Computed values

formula  system  theory  remark  oxygen-17 quadrupolar coupling C_Q [MHz]  quadrupolar asymmetry
low-density a-InGaZnO₄ model with ρ = 4.75 g·cm⁻³  O atom (bonded to 1 In and 2 Ga at 1.83 to 2.10 Å) (the higher in coupling of 2 such), sample 6, generated by quenching, no defect introduced  r²SCAN  such values missed their lab check; a learned potential made the glass  5.36  0.35